Calculations on an inhibitor layer of dichlorodimethylsilane (bound by SiMe2Cl2 → SiC2H6Cl* + Cl*) on Cu(111) (clean surface) (surface cell area 1.48 nm²) with RPBE//r2SCAN+rVV10 (remark: r2SCAN+rVV10 missed its lab check on layers' densities and losses; this layer may not form) yield a reaction energy per added molecule (from 0 to 0.7 per nm²) of 0.66 eV.

Calculations on an inhibitor layer of 1-hexene (bound by BuCHCH2 → C6H11* + ½ H2) on bare TiN(100) (1.78 nm² cell) with rev-vdW-DF2//r2SCAN+rVV10 (remark: r2SCAN+rVV10 missed its lab check on layers' densities and losses; this layer may not form) yield a reaction energy per added molecule (from 0 to 0.6 per nm²) of -0.48 eV.

With optB88-vdW//r2SCAN+rVV10, we obtain for an inhibitor layer of pinacolborane (bound by HBpin → BC6H12O2* + ½ H2) on W(110) (clean surface) (surface cell area 1.48 nm²) (remark: r2SCAN+rVV10 missed its lab check on layers' densities and losses) a reaction energy per added molecule (from 0 to 0.7 per nm²) of -1.24 eV.

Calculations on an inhibitor layer of (dimethylamino)dimethyl(octyl)silane (bound by SiMe2(nOct)(NMe2) + H* → SiC10H23* + C2H7N) on amorphous HfO2 with 6.7 OH/nm² (surface cell area 1.19 nm²) with rev-vdW-DF2//r2SCAN+rVV10 (remark: r2SCAN+rVV10 missed its lab check on layers' densities and losses; one patch of a glass that a learned potential made; sensitive to the site; this layer may not form) yield a reaction energy per added molecule (from 0 to 0.8 per nm²) of -1.55 eV.